PBEsol on HSE06 geometries run on MgO (space group Fm-3m), F on O's site next to N on O's site, charge +1, spin 1/2, about C2 symmetry, nucleus: Mg with 5 O at 2.05 to 2.11 Å and 1 N at 2.17 Å, 2.17 Å from the atom with the most spin, mean of 2 alike finished: ²⁵Mg NQCC = 0.85 MHz, Voronoi atomic spin population ρ = 0.029 electrons